Formula	System	Method	Remark	Energy of the transition state less that on the clean surface, both relative to the gas [eV]
RuOF4* → RuF4* + O* on Ru(0001) precovered with 11.8 F/nm²	A = 1.02 nm²	optB88-vdW//rev-vdW-DF2	the same calculation in rev-vdW-DF2 missed its lab check on clean surfaces' barriers; it binds differently on the clean surface	5.56
reaction Rh(acac)(cod)* → Rh(CH3C(O)CHC(CH2)O)(cod)* + H* on Rh(111) precovered with 11.4 Al per nm²	1.57 nm² cell, acac: acetylacetonate, cod: 1,5-cyclooctadiene	optB88-vdW//rev-vdW-DF2	the same calculation in rev-vdW-DF2 missed its lab check on clean surfaces' barriers; the layer has a lower arrangement that the search missed; the surface itself rearranges; the search may have missed a lower arrangement of the layer; it binds differently on the clean surface	-0.58
the reaction SiH(CH3)3* → SiH(CH3)2* + CH3* on Mo(110) precovered with 2.9 (CH3)3CN per nm²	1.75 nm² cell	rev-vdW-DF2	this method missed its lab check on clean surfaces' barriers; only an estimate, as no saddle converged; the clean surface's cell may differ in width	0.35
reaction Ir(MeCp)(chd)* → Ir(cyclo[C(CH2)CHCHCHCH])(chd)* + H* on Ir(211) precovered with 7.7 NH per nm²	1.82 nm² cell, chd: 1,3-cyclohexadiene	optB88-vdW//rev-vdW-DF2	the same calculation in rev-vdW-DF2 missed its lab check on clean surfaces' barriers; it binds differently on the clean surface	2.45